Computed values

With RPBE, we obtain for B2 RuSi (remark: not checked against measurements) a product of bulk resistivity and electron mean free path, ρ₀λ, for constant mean free path of 16.9 ×10⁻¹⁶ Ω m².